DFT results

am-InGaZnO4, In atom (bonded to 5 O at 2.07 to 2.22 Å), pristine, quenched model 4 by HSE06 on r2SCAN geometries (remark: such values missed their lab check, which had only other elements; a learned potential made the glass; the sign means little, as η is near 1) -> quadrupole coupling constant C_Q of ¹¹⁵In 266 MHz
amorphous In-Ga-Zn oxide (In:Ga:Zn = 2:1:1), In atom (bonded to 7 O; to 6 O without the defect; 2.71 Å from the defect) at interstitial H (charge -1; as a hydroxyl; nearest metals Ga at 2.4 Å, In at 2.7 Å, In at 2.7 Å, In at 2.8 Å and In at 2.8 Å) by HSE06 on r2SCAN geometries (remark: such values missed their lab check, which had only other elements; a learned potential made the glass; metals trap two of the electrons, and in HSE06 such forms are almost never as stable as charge +1) -> quadrupole coupling constant C_Q of ¹¹⁵In -151 MHz
a-InGaZnO (In:Ga:Zn = 3:1:1), In atom (bonded to 6 O at 2.16 to 2.35 Å), pristine, quenched model 2 by HSE06 on r2SCAN geometries (remark: such values missed their lab check, which had only other elements; a learned potential made the glass; the sign means little, as η is near 1) -> quadrupole coupling constant C_Q of ¹¹⁵In -186 MHz
a-InGaO (In:Ga = 1:1), In atom (bonded to 6 O; 3.48 Å from the defect) at an O vacancy holding one H (charge +1; as H on metal; the missing O was bonded to 1 In and 2 Ga; nearest metals Ga at 1.8 Å, In at 2.0 Å, Ga at 2.7 Å, Ga at 3.0 Å and In at 3.2 Å) by r2SCAN (remark: such values missed their lab check, which had only other elements; a learned potential made the glass) -> quadrupole coupling constant C_Q of ¹¹⁵In -268 MHz, EFG tensor asymmetry 0.28
a-InGaZnO (In:Ga:Zn = 1:2:1), In atom (bonded to 6 O; 3.43 Å from the defect) at interstitial H (charge -1; as H on metal; nearest metals Zn at 1.7 Å, In at 2.0 Å, In at 2.6 Å, Zn at 3.0 Å and Ga at 3.1 Å) by r2SCAN (remark: such values missed their lab check, which had only other elements; a learned potential made the glass; usually not the lowest form at this charge) -> quadrupole coupling constant C_Q of ¹¹⁵In -267 MHz, EFG tensor asymmetry 0.82
a-InGaZnO (In:Ga:Zn = 4:1:1), In atom (bonded to 5 O; 2.61 Å from the defect) at an O vacancy holding two H (charge +2; as one H on metal and a hydroxyl; the missing O was bonded to 3 In and 1 Ga; nearest metals In at 2.2 Å, In at 2.2 Å, In at 2.3 Å, Ga at 2.4 Å and In at 3.1 Å) by r2SCAN (remark: such values missed their lab check, which had only other elements; a learned potential made the glass) -> quadrupole coupling constant C_Q of ¹¹⁵In 64 MHz, EFG tensor asymmetry 0.52
amorphous In2O3, In atom (bonded to 5 O at 2.07 to 2.21 Å), defect-free, quenched sample 1 by HSE06 on r2SCAN geometries (remark: such values missed their lab check, which had only other elements; a learned potential made the glass) -> quadrupole coupling constant C_Q of ¹¹⁵In 154 MHz
amorphous In-Zn oxide (In:Zn = 1:1), In atom (bonded to 5 O; 3.92 Å from the defect) at an O vacancy holding one H (charge -1; as H on metal; the missing O was bonded to 2 In and 1 Zn; nearest metals In at 1.6 Å, In at 1.8 Å, Zn at 2.3 Å, In at 3.2 Å and In at 3.3 Å) by LAK on r2SCAN geometries (remark: such values missed their lab check, which had only other elements; a learned potential made the glass; the structure isn't a minimum in HSE06; it may ionize in a larger cell; metals trap two of the electrons, and in HSE06 such forms are almost never as stable as charge +1) -> quadrupole coupling constant C_Q of ¹¹⁵In -200 MHz
amorphous In-Ga-Zn oxide (In:Ga:Zn = 4:2:3), In atom (bonded to 6 O at 2.10 to 2.36 Å), defect-free, quenched sample 4 by r2SCAN with semicore states (remark: such values missed their lab check, which had only other elements; a learned potential made the glass) -> quadrupole coupling constant C_Q of ¹¹⁵In 235 MHz